DFT results

Within vdW-DF-C09, a (10-11)-oriented surface of Rh3Sn4 intermetallic [R-3m, rhombohedral] (3.5 Å film) (remark: doubtful: it includes the strain energy of another functional's geometry) is found to have a surface formation energy of 1.3 J m-2.
the Y3Sb2Te (10-10) surface [P-3m1, trigonal] (11.2 Å film) was studied in HSE (remark: doubtful: it includes the strain energy of another functional's geometry), where its surface formation energy equals 1.4 J m-2.
A (100)-oriented surface of Ba2ZnBi2 intermetallic [Cmc2_1, orthorhombic] (7.3 Å film) was studied in GGA-PBEsol, where its surface formation energy equals 0.6 J m-2.
the LaCO (010) surface [C2/m, monoclinic] (5.9 Å film) was studied in GGA-PBEsol, where its surface formation energy equals 0.9 J m-2.
Within GGA-PBEsol, the (11-20) surface of Lu2O2Se [P63/mmc] (3.7 Å film) is found to have a surface formation energy of 1.0 J m-2.
Within HSEsol, the (101) surface of Sc5Ru4Pt [P4/mmm] (12.5 Å film) (remark: doubtful: it includes the strain energy of another functional's geometry) is found to have a surface formation energy of 2.5 J m-2.
Within PET-OMAD-S (machine-learned potential), a (111)-oriented surface of Ca2Rh6B (calcium rhodium boride) [Fm-3m, cubic] (18.7 Å film) is found to have a surface formation energy of 1.5 J m-2.
Within r2SCAN+D3(BJ)-ATM, the β-barium fluorozirconate (110) surface (9.5 Å film) is found to have a surface formation energy of 0.5 J m-2.
The (010) surface of Ba2SrTaO6 [C2/m] (9.1 Å film) was studied in GGA-PBEsol, where its surface formation energy equals 1.0 J m-2.
A (100)-oriented surface of Zr2MoGe2 (zirconium molybdenum germanide) [P4/mbm, tetragonal] (10.2 Å film) was studied in HSE (remark: doubtful: it includes the strain energy of another functional's geometry), where its surface formation energy equals 2.5 J m-2.
the D019 trinickel aluminide (10-10) surface (8.7 Å film) was studied in EAM (force field), where its surface formation energy equals 2.1 J m-2.
Within GGA-PBEsol, the (10-10) surface of Mg3VRh4 [R-3m] (6.2 Å film) is found to have a surface formation energy of 2.1 J m-2.
A (10-10)-oriented surface of Ca2Cu3Ga intermetallic [P6_3/mmc, hexagonal] (9.2 Å film) was studied in HISS (remark: doubtful: it includes the strain energy of another functional's geometry), where its surface formation energy equals 0.7 J m-2.
A (100)-oriented surface of PtCu3 intermetallic [I4/mmm, tetragonal] (5.6 Å film) was studied in HSE (remark: doubtful: it includes the strain energy of another functional's geometry), where its surface formation energy equals 1.6 J m-2.
Within r²SCAN, the KIn2ClBr2 (110) surface [I4/mmm, tetragonal] (9.6 Å film) is found to have a surface formation energy of 0.1 J m-2.
The (001) surface of Y4CoPd [C2/c] (10.2 Å film) was studied in GGA-PBEsol, where its surface formation energy equals 1.1 J m-2.
Within r2SCAN+SOC, a (10-10)-oriented surface of Y2Pd6Sb3 (yttrium palladium antimonide) [P-62m, hexagonal] (6.6 Å film) is found to have a surface formation energy of 1.0 J m-2.
Within GGA-PBEsol, the (001) surface of Pt2Ni5 [C2/m] (11.3 Å film) is found to have a surface formation energy of 2.6 J m-2.
The (010) surface of HgZnS2 [Cm] (7.9 Å film) was studied in r²SCAN, where its surface formation energy equals 0.3 J m-2.
Within HSE03, a (110)-oriented surface of HfNiGe (hafnium nickel germanide) [F-43m, cubic] (8.2 Å film) (remark: doubtful: it includes the strain energy of another functional's geometry) is found to have a surface formation energy of 2.4 J m-2.
Within HSE, the ordered In0.2Ga0.8P (11-20) surface [R3m, rhombohedral] (3.9 Å film) is found to have a surface formation energy of 0.6 J m-2.
the Sr2CaBN3 (110) surface [P4/mmm, tetragonal] (13.0 Å film) was studied in HSE, where its surface formation energy equals 0.5 J m-2.
Within r2SCAN+rVV10, the (010) surface of ScPb2BiO6 [P21/c] (8.8 Å film) is found to have a surface formation energy of 1.2 J m-2.
A (100)-oriented surface of TiPdAu2 intermetallic [Pmmn, orthorhombic] (7.0 Å film) was studied in r²SCAN, where its surface formation energy equals 1.4 J m-2.
The (110) surface of MnFe3PtNi3 [P4mm] (7.3 Å film) was studied in GGA-PBEsol, where its surface formation energy equals 2.5 J m-2.
A (001)-oriented surface of TaV2Ge6 (tantalum vanadium germanide) [C222, orthorhombic] (13.2 Å film) was studied in HSE (remark: doubtful: it includes the strain energy of another functional's geometry), where its surface formation energy equals 1.3 J m-2.
A (11-20)-oriented surface of ZrNb2MoN4 (zirconium niobium molybdenum nitride) [P3m1, trigonal] (7.5 Å film) was studied in HSE (remark: doubtful: it includes the strain energy of another functional's geometry), where its surface formation energy equals 2.2 J m-2.
Within vdW-DF3-opt2, a (100)-oriented surface of Ag8Cu intermetallic [C2/m, monoclinic] (8.7 Å film) (remark: doubtful: it includes the strain energy of another functional's geometry) is found to have a surface formation energy of 1.2 J m-2.
Within HSE, a (100)-oriented surface of RhPdGa intermetallic [I4mm, tetragonal] (11.6 Å film) (remark: doubtful: it includes the strain energy of another functional's geometry) is found to have a surface formation energy of 2.0 J m-2.
A (110)-oriented surface of Ti2MoAl intermetallic [P4/mmm, tetragonal] (9.1 Å film) was studied in HSE (remark: doubtful: it includes the strain energy of another functional's geometry), where its surface formation energy equals 2.4 J m-2.
Within mBEEF, a (10-11)-oriented surface of ThCd2 intermetallic [P6/mmm, hexagonal] (15.9 Å film) (remark: doubtful: it includes the strain energy of another functional's geometry) is found to have a surface formation energy of 0.9 J m-2.
The (0001) surface of Pd3Ni [P63/mmc] (4.4 Å film) was studied in LDA (remark: doubtful: it includes the strain energy of another functional's geometry), where its surface formation energy equals 2.0 J m-2.